Zn₂Cd₂S₃Se (space group P3m1), uniaxially strained by +1.5% along [0001], zero transverse strain by DFT-PBEsol => E(ε) − E(0) 1.547 meV atom⁻¹, stress along the uniaxial loading direction (positive for tension) 1.766 GPa
PbAu₂P₂ (space group Cmcm), under biaxial strain of +1.5% in the (001) plane by PET-OMAD-S (machine-learned potential) => E(ε) − E(0) 4.470 meV atom⁻¹, average in-plane normal stress (+ tensile, − compressive) 2.325 GPa